| Compound | Symmetry | Case | Method | Remark | Result |
|---|---|---|---|---|---|
| tetragonal HfO4Si | I4_1/amd | H_i–V_Hf, charge -3 | DFT (r2SCAN) | such values missed their lab check | initial-state O 1s binding-energy shift from the perfect crystal (one atom 2.8 Å from the defect's centre) -2.19 eV; initial-state O 1s binding-energy shift from the perfect crystal (one atom 3.1 Å from the defect's centre) -1.95 eV; initial-state O 1s binding-energy shift from the perfect crystal (one atom 3.6 Å from the defect's centre, the lower in value of 2 sorts there) -0.75 eV; initial-state O 1s binding-energy shift from the perfect crystal (one atom 3.6 Å from the defect's centre, the higher in value of 2 sorts there) -0.66 eV; initial-state O 1s binding-energy shift from the perfect crystal (one atom 3.8 Å from the defect's centre) -0.53 eV |
| Cl-passivated Si(001)-(2×1) with one P atom immediately below the reaction site | - | reaction GeH4(g) + Cl* → H* + GeH3Cl(g) (exchange with a surface group; the two bonds swap partners) at a surface Si atom, 2.36 nm² cell | RPBE//r2SCAN+rVV10 | not checked against measurements | adsorption energy before reaction (negative if bound) 0.08 eV; reaction energy (from the separated reactants to the separated products) 0.02 eV; reaction energy (from the separated reactants to the adsorbed products, before desorption) 1.13 eV |